DFT results

We ran rev-vdW-DF2 on surface-bound Co(CH₃CH(CH₃)NCHCNCH(CH₃)CH₃) on CoSi₂ (110), Co/Si-terminated and found that its longest C–N bond in the adsorbed species is 1.48 Å and its cobalt–carbon bond length in the adsorbate is 2.06 Å.